DD-r²SCAN gives C on N's site next to S on N's site in BN [F-43m] (in its lowest form at each charge) (remark: not checked against measurements) a (+/0) defect level above the top of the valence band of 0.94 eV, a d(E<sub>T</sub> − E<sub>V</sub>)/dp, +1/0 level of -1 meV/GPa and a pressure coefficient of the energy separation from the (+1/0) level up to the CBM of 4 meV/GPa. HSE06 on r²SCAN geometries gives an extra Mo atom in amorphous ZrSiO4 (mean over cells' lowest sites) (remark: not checked against measurements; a learned potential made the glass) a (5+/4+) defect level above the top of the valence band of 2.33 eV, a (4+/3+) defect level above the top of the valence band of 2.60 eV, a (3+/2+) defect level above the top of the valence band of 2.83 eV, a (2+/+) defect level above the top of the valence band of 4.09 eV and a (+/0) defect level above the top of the valence band of 4.23 eV. HSE gives the (Sc<sub>Hf</sub> + La<sub>Zr</sub>) complex in HfZrO<sub>4</sub> [Pc, monoclinic] (atomically ordered alloy, global-minimum geometry for each charge state q) (remark: the pair may not be bound; its two charges lie on unlike sites or axes; not checked against measurements) a (0/2-) defect level above the top of the valence band of 1.29 eV, a d(E<sub>T</sub> − E<sub>V</sub>)/dp, 0/-2 level of 5 meV/GPa and a pressure coefficient of the energy separation from the (0/-2) level up to the CBM of 6 meV/GPa. r²SCAN predicts that the (Be<sub>B</sub> + As<sub>B</sub>) complex in cubic BAs (lowest formation energy configuration for each q) (remark: not checked against measurements) has a (+/0) defect level above the top of the valence band of 0.82 eV, a d(E<sub>T</sub> − E<sub>V</sub>)/dp, +1/0 level of 5 meV/GPa and a pressure coefficient of the energy separation from the (+1/0) level up to the CBM of -12 meV/GPa. DD-r²SCAN gives the (H<sub>i</sub> + Al<sub>C</sub>) complex in diamond (C) (total magnetization (μB): 0 for q = 0, 1 for q = -1) (remark: the pair isn't bound at some charges) a (0/-) defect level above the top of the valence band of 4.37 eV and a (0/-) defect level below the bottom of the conduction band of 1.22 eV. HISS gives the (Va<sub>O</sub> + N<sub>O</sub>) complex in m-HfO<sub>2</sub> (at O sites with 3 Hf neighbors (average 2.08 Å) and 3 Hf neighbors (average 2.08 Å), spin moment 0 μB in the +3 charge state and 1 μB in the +2 charge state, with the +3 charge state in a metastable structure) (remark: one charge is never the lowest (negative U); this method missed its lab check) a (3+/2+) defect level above the top of the valence band of 1.74 eV and a (3+/2+) defect level below the bottom of the conduction band of 4.84 eV. PBEsol on r²SCAN geometries gives an extra Cr atom in hydrogenated amorphous silicon carbonitride (SiCN:H) with 39% H (mean over cells' lowest sites) (remark: not checked against measurements; the glass is a bond-switching model; inside a band) a (3+/2+) defect level above the top of the valence band of -0.72 eV. DD-RSH-CAM gives interstitial W in B-Nb2O5 [C2/c] (remark: a lower state may be missing; spin-orbit coupling matters here, and is left out; less sure for a partly filled d or f shell; a charge may not be stable; this method missed its lab check) a (2+/+) defect level above the top of the valence band of 4.09 eV, a (2+/+) defect level below the bottom of the conduction band of 0.72 eV, a (+/0) defect level above the top of the valence band of 4.11 eV and a (+/0) defect level below the bottom of the conduction band of 0.71 eV.